[GGA-PBEsol] In4NPAs2 (Cm), under biaxial strain of +2.4% in the (001) plane: cell length a = 15.36 Å, unit-cell parameter b = 4.166 Å, c lattice constant = 6.955 Å, density = 5.575 g/cm^3, nearest-neighbor distance averaged over all atoms = 2.398 Å, smallest first-neighbour distance of arsenic = 2.576 Å